ωB97M-V/SMD//B3LYP-D4 predicts that NH₂O⁻ attack on Si(SiH₃)₃-H (a cluster representing silicon) with Si–H cleavage in water (3 extra explicit H2O, [etchant] = 1 M, associative pathway) (remark: this method missed its lab check) has a relative Gibbs energy of the pre-reactive complex (25 °C, separated reactants as zero) of 24.8 kJ/mol, a ΔG_TS1 relative to the sum of the isolated reactants (Si–O bond making, T = 25 °C) of 30.0 kJ/mol, a relative Gibbs energy of the intermediate adduct (25 °C, separated reactants taken as zero) of 10.0 kJ/mol, a relative Gibbs energy of TS2 (Si-H cleavage and H transfer, 25 °C, separated reactants = 0) of 76.2 kJ/mol and a Gibbs energy ΔG of the post-reactive complex relative to the reactants at infinite separation (25 °C) of -35.0 kJ/mol. LC-ωPBE-D3(BJ)/SMD//B3LYP-D4 predicts that the wet chemical oxidation of the Si-Si bond in silicon (cluster model Si(SiH₃)₂(OH)-SiH₃) by aqueous HO₂⁻ (stepwise oxidation, etchant concentration 1 mol/L, no extra explicit H2O) (remark: this method missed its lab check; with so few waters the separated reactants lie too high, so the etchant seems too reactive) has a relative Gibbs energy of the pre-reactive complex (25 °C, separated reactants as zero) of -27.6 kJ/mol, an activation free energy ΔG‡ from the isolated reactants to TS1 at 25 °C (H transfer with formation of the Si-O bond) of 17.2 kJ/mol, a relative Gibbs energy of the intermediate adduct (25 °C, separated reactants taken as zero) of -16.1 kJ/mol, a relative Gibbs energy of TS2 at 25 °C (forming Si-O, breaking Si-Si and O-O, transferring H, separated reactants = 0) of 0.0 kJ/mol and a Gibbs energy ΔG of the post-reactive complex relative to the reactants at infinite separation (25 °C) of -533.8 kJ/mol. r2SCAN-D4/SMD//B3LYP-D4 predicts that the aqueous oxidation of the Si-H bond of Si(SiH3)(CH3)(OH)-H (a cluster model of silicon with carbon) by HO2⁻ (3 extra explicit H2O, [etchant] = 1 M, multistep oxidation pathway) (remark: this method missed its lab check) has a relative Gibbs energy of the pre-reactive complex (25 °C, separated reactants as zero) of -10.2 kJ/mol, a relative Gibbs energy of the intermediate adduct (25 °C, separated reactants taken as zero) of 15.1 kJ/mol, a Gibbs free energy of TS2 (H–O formation, Si–H and O–O cleavage, H transfer) relative to the separated reactants at 25 °C of 17.9 kJ/mol and a Gibbs energy ΔG of the post-reactive complex relative to the reactants at infinite separation (25 °C) of -442.0 kJ/mol. PBE0-D3(BJ)/SMD//B3LYP-D4 predicts that the silicon nitride wet-etch step in which aqueous HF with HCl breaks the Si-N bond of the model cluster SiF₃-NHSiH₃ (explicit solvation by 3 extra waters, 1 molar etchant in preassociated form, associative channel) (remark: this method missed its lab check) has a relative Gibbs energy of the pre-reactive complex (25 °C, separated reactants as zero) of 20.3 kJ/mol, a ΔG_TS1 relative to the sum of the isolated reactants (Si–F bond making, T = 25 °C) of 39.5 kJ/mol, a ΔG of the first intermediate (adduct) vs. separated reactants at 25 °C of 23.2 kJ/mol, a second-intermediate free energy referenced to the free reactants (adduct, 25 °C) of -20.7 kJ/mol, a relative Gibbs energy of TS3 at 25 °C (Si-O bond formation and H transfer, separated reactants = 0) of -11.1 kJ/mol and a Gibbs free energy change for forming the third intermediate (adduct) from the isolated reactants at 25 °C of -36.4 kJ/mol. ωB97M-V/SMD//B3LYP-D4 gives the reaction of the F⁻ anion with NbO(OH)₂–ONbO(OH)₂ (model compound for Nb₂O₅) that cleaves the Nb–O linkage in water (extra explicit waters: 3, etchant: 1 M, path: new group binds to the metal first) (remark: this method missed its lab check; includes the metal's uptake of water; the metal may hold too few waters; forms with a further bridge, which can be much lower, were left out) a relative Gibbs energy of the pre-reactive complex (25 °C, separated reactants as zero) of -2.5 kJ/mol, a ΔG_TS1 relative to the sum of the isolated reactants (Nb–F bond making, T = 25 °C) of 9.7 kJ/mol, a G(intermediate) − G(separated reactants) at 25 °C (bond intact, new non-aqua ligand on the metal) of -38.1 kJ/mol, a Gibbs free energy of TS2 (Nb–O bond cleavage) relative to the separated reactants at 25 °C of 14.2 kJ/mol and a Gibbs energy ΔG of the post-reactive complex relative to the reactants at infinite separation (25 °C) of -6.7 kJ/mol. ωB97M-V/SMD//B3LYP-D4 predicts that the aqueous cleavage of the Ge-Si bond of GeH2(SiH3)-SiH3 (a cluster model of SiGe) by water (helped by H3PO4) (3 further explicit waters, etchant at 1 mol/L, direct path with no adduct) (remark: this method missed its lab check) has a relative Gibbs energy of the pre-reactive complex (25 °C, separated reactants as zero) of 30.0 kJ/mol, a relative free energy of the TS (Ge-O formation, Ge-Si cleavage and H transfer, separated reactants = 0, 25 °C) of 207.1 kJ/mol and a Gibbs energy ΔG of the post-reactive complex relative to the reactants at infinite separation (25 °C) of 29.2 kJ/mol. ωB97M-V/SMD//B3LYP-D4 predicts that the aqueous cleavage of the Si-O bond of Si(OH)3-OSiH3 (a cluster model of SiO2) by HCl (3 further explicit waters, etchant at 1 mol/L, its parts already together, associative path) (remark: this method missed its lab check) has a relative Gibbs energy of the pre-reactive complex (25 °C, separated reactants as zero) of 13.9 kJ/mol, a G_rel of the 1st TS (Si–Cl formation with 2-fold H transfer, 25 °C, separated reactants as reference) of 82.5 kJ/mol, a Gibbs free energy of TS2 (Si–O bond cleavage) relative to the separated reactants at 25 °C of 85.3 kJ/mol and a Gibbs energy ΔG of the post-reactive complex relative to the reactants at infinite separation (25 °C) of 53.6 kJ/mol. DLPNO-CCSD(T)/CBS//B3LYP-D4 plus ωB97M-V/SMD solvation predicts that the Ge-Si bond-breaking step in wet etching of SiGe (modeled by the GeH(OH)₂-SiH₃ cluster) by liquid water (microsolvated by 3 additional waters, in pure water, direct adduct-free channel) (remark: this method missed its lab check) has a relative Gibbs energy of the pre-reactive complex (25 °C, separated reactants as zero) of 14.1 kJ/mol, a Gibbs free energy ΔG of transition state 1 (where Ge–O forms, Ge–Si breaks and H is transferred) relative to the reactants at infinite separation at 25 °C of 180.3 kJ/mol, a ΔG of the intermediate vs. separated reactants (bond broken, new group bound to the center, 25 °C) of 168.7 kJ/mol and a Gibbs energy ΔG of the post-reactive complex relative to the reactants at infinite separation (25 °C) of -8.5 kJ/mol.